Calculated properties

With HSE06 hybrid DFT, we obtain for tetragonal Sr2Zn in I4/mmm, no. 139 a lowest ω_opt(Γ) (< 0 if imaginary) of 69.84 cm-1.
Calculations on rhombohedral Al5As2Sb3 in R3m, no. 160 with GGA-PBEsol yield a lowest ω_opt(Γ) (< 0 if imaginary) of 38.84 cm-1.
With GGA-PBEsol, we obtain for BaTeI in Immm a lowest ω_opt(Γ) (< 0 if imaginary) of 25.54 cm-1.
With DFT-LDA, we obtain for orthorhombic Li2GeSe3 in Imm2, no. 44 ((001) in-plane biaxial strain of +2%) a lowest ω_opt(Γ) (< 0 if imaginary) of 40.96 cm-1.
Calculations on tetragonal La3O4Br in P4/mmm, no. 123 with r2SCAN meta-GGA yield a lowest ω_opt(Γ) (< 0 if imaginary) of 30.24 cm-1, a mean high-frequency relative permittivity of 4.076, a polarization-averaged long-wavelength refractive index of 2.019 and a Δn (n_e − n_o) of -0.156.
Calculations on cubic Mo6PtGa in Pm-3, no. 200 with PET-OMat-S (machine-learned potential) yield a lowest ω_opt(Γ) (< 0 if imaginary) of 98.79 cm-1.
Calculations on Ni3In in Pm-3m (+1% uniaxial strain along [110]) with r2SCAN meta-GGA yield a lowest ω_opt(Γ) (< 0 if imaginary) of 133.6 cm-1.
With PET-OMat-S (machine-learned potential), we obtain for tetragonal LaAuZn2Ge in I4mm, no. 107 a lowest ω_opt(Γ) (< 0 if imaginary) of 60.91 cm-1.
With WC, we obtain for chalcopyrite silver thiogallate in I-42d, no. 122 a lowest ω_opt(Γ) (< 0 if imaginary) of 25.86 cm-1.
Calculations on trigonal Hg3Zn5S5Se3 in P3m1, no. 156 (+2.4% biaxial strain in (0001), no Poisson relaxation) with PET-OMAD-S (machine-learned potential) yield a lowest ω_opt(Γ) (< 0 if imaginary) of 17.52 cm-1.
Calculations on rhombohedral H4SnNCl3 in R3, no. 146 with rVV10 (remark: doubtful: it relaxed to a cell whose proportions differ from the given one's by over 8%) yield a lowest ω_opt(Γ) (< 0 if imaginary) of 61.91 cm-1.
Calculations on tetragonal BeCdGeTe4 in I-4, no. 82 with r2SCAN meta-GGA yield a lowest ω_opt(Γ) (< 0 if imaginary) of 53.42 cm-1.